crystal	symmetry	case	functional	remark	lowest q = 0 optical phonon frequency ν$_{opt}$ (minus sign if imaginary) [cm⁻¹]
C$_{10}$H$_4$Cl$_5$NO$_2$S	P$\bar{1}$	-2% strain applied along the [001] axis	HSE06+D3(BJ)	-	30.33
Sr$_3$VN$_3$	Cmcm	-	MACE-MPA-0 (machine-learned potential)	-	48.25
ReCo$_3$	P6$_3$/mmc	-	DFT (r2SCAN)	doubtful	109.4
Ba$_2$Ag$_2$ZnO$_2$Te$_2$	I4/mmm	-	DFT-PBEsol	-	48.50
C$_{10}$H$_{12}$O$_8$	P$\bar{1}$	-	rVV10	-	46.95
LaFeCuAl$_5$	Imm2	-	DFT-PBEsol	-	94.79
Y$_2$Li$_2$In	P4/mbm	-	DFT-PBEsol	-	56.00
CaMnAu2	Fm-3m	-	SevenNet-l3i5 (machine-learned potential)	-	49.88
C$_{20}$H$_{20}$AsF$_6$O$_4$S$_{12}$	P$\bar{1}$	4 GPa	r2SCAN+D3(BJ)	-	48.29
HfNbCoSi$_2$	I$\bar{4}$m2	-	DFT (r2SCAN)	-	-149.0
FePdAl$_2$	P4/mmm	cell parameters taken from FeNiAl$_2$	SevenNet-0 (machine-learned potential)	-	162.6
RbGaBiH	P3m1	-	DFT-PBEsol	-	67.59
Ga$_2$Se$_3$S$_2$	Cm	-	MACE-MPA-0+D3(BJ) (machine-learned potential)	-	-122.8
Zr$_2$VAg	P4/mmm	-	MACE-MPA-0 (machine-learned potential)	-	86.32
V5C4N	R-3m	-	PET-OMat-S (machine-learned potential)	-	103.5
In$_3$CuO	P4/mbm	-	DFT (LDA)	-	-216.5
Nb$_2$Mo$_5$Co	Pmmm	-	PET-OMat-S (machine-learned potential)	-	107.4
LaPt$_4$NiGa$_2$	R$\bar{3}$m	-	PET-OMat-S (machine-learned potential)	-	56.41
Mg$_2$Zn$_4$SeTe$_5$	P3m1	-	DFT-PBEsol	-	22.31
NbZrW2C4	P2/m	-	PET-OMAD-S (machine-learned potential)	-	-116.4
CaCr$_7$O$_{12}$	Im$\bar{3}$	-	SevenNet-0 (machine-learned potential)	-	-176.4
CuAg	P2$_1$/m	-	hybrid DFT (HSE06)	-	71.24
Ga4Al2As3Sb3	P3m1	-	MACE-MPA-0 (machine-learned potential)	-	29.88
CoPd$_2$	I4/mmm	-	PET-OMat-S (machine-learned potential)	-	120.9